First-principles data

According to r²SCAN+rVV10, Cs2K3CuSb2 [R-3m] has a calculated band gap of 1.52 eV.
At the HSE level, Ga2Mo3O12 (gallium molybdate) [Pbcn] shows a calculated band gap of 5.28 eV.
At the HSE level, CsPb2GaF8 [P-1] shows a calculated band gap of 5.72 eV.
At the r²SCAN level, Ni2PdAs [Cmcm] shows a calculated band gap of 0.00 eV.